Crystal & Case & Method & Remark & Result \\
\hline
the aqueous cleavage of the Si-O bond of Si(OH)3-OSi(OH)3 (a cluster model of SiO2) by water (helped by F⁻) & 3 further explicit waters, etchant at 1 mol/L, associative path & ωB97M-V/C-PCM//B3LYP-D4 & this method missed its lab check & Gibbs energy of activation at 25 °C taken as the largest increase from the reactants or any preceding minimum 66.3 kJ/mol; log10 of the Eyring rate constant per bond (s⁻¹) at 25 °C and 1 M etchant 1.2 \\
interstitial O near the a-HfO2/a-InGaZnO4 interface & site in a-InGaZnO4 at 1.4 Å from interface no. 1, bound to 1 O in the +2 state and to 1 Ga plus 3 Zn in the -2 state & r²SCAN & one site in one model; shallow levels aren't counted; includes a wider rearrangement of the stack; the defect moves or rebonds away from this site & preferred charge state for a Fermi level at the valence band top of amorphous InGaZnO4 1 e; stable charge state with the Fermi level at the conduction band minimum of a-InGaZnO4 -2 e \\
elementary step Al(Me-AMD)Cl* → Al(Me-AMD)* + Cl* over the Al–Rh-terminated (110) surface of RhAl & Me-amd: N,N'-dimethylacetamidinate & r2SCAN+rVV10//rev-vdW-DF2 & this method puts whole depositions too far uphill & reaction energy for separately adsorbed reactants and products -0.03 eV \\
InGaZnO4 (amorphous, quench rate = 3 K/ps) & H atom (neighbours Ga at 1.68 Å (which has 3 O), Zn at 1.76 Å (3 O); nearest O at 2.63 and 2.69 Å) at an O vacancy holding one H (charge +1; as H on metal; the missing O was bonded to 2 In, 1 Ga and 1 Zn; nearest metals Ga at 1.6 Å, Zn at 2.0 Å, In at 2.2 Å, In at 2.6 Å and Zn at 3.3 Å) & r²SCAN & such values missed their lab check, which had only other elements; a learned potential made the glass & C_Q(²H) 0.050 MHz; ηQ 0.52 \\
antiparallel bilayer PtS2 halfway between the AbC AcB and AbC BaC stackings & ε_biaxial = -4%, registry given bottom first, anions in caps & HSE06-D3(BJ) on r2SCAN+rVV10 geometries & not checked against measurements; sensitive to the layer spacing, which this method didn't relax & stacking energy ΔE_stack relative to the AbC AcB registry 29.30 meV per unit cell \\
Al2O3 & oxygen recoil atom, corundum-type, 4-fold Al coordination, 190-atom cell, T = 0 K, single 42.8 eV recoil event, launched ~3° off one of its bond axes toward the bonded atom, 3° from the vector to a bonded neighbor and 120° from [0001], aimed to pass 0.1 Å from the Al atom 1.9 Å ahead & r2SCAN molecular dynamics & - & recoil atom kinetic energy after 27.92 fs 2.56 eV; recoil atom kinetic energy after 42.41 fs 0.72 eV; recoil atom kinetic energy after 63.46 fs 0.94 eV; recoil atom kinetic energy after 92.73 fs 0.22 eV; recoil atom kinetic energy after 139.77 fs 0.30 eV; recoil atom kinetic energy after 209.9 fs 0.17 eV \\
the gas-phase reaction MoO2Br2 + SiH(OSiH3)3 → Mo(OSi(OSiH3)3)(OH)Br2 & second reactant: a molecular model of a hydride; surface modeled: silica & r2SCAN-D4//ωB97X-D3(BJ) & not checked against measurements; the new group bends back onto the metal, which a surface may not allow & ΔrH(298 K) -93.3 kJ/mol \\
OH-terminated amorphous SiO2 (4.1 OH nm⁻²) & (cyclopentadienyl)tris(dimethylamido)hafnium adsorbed on a full inhibitor layer of butylphosphonic acid (bound by BuPO3H2 + OH* → PC4H10O3* + H2O; 3.4 per nm²), less one molecule per cell,, 1.45 nm² of surface per supercell & rev-vdW-DF2//r2SCAN+rVV10 & not checked against measurements; one patch of a glass that a learned potential made; the slab has a lower form & E_ads of the molecule (negative = bound) -0.95 eV \\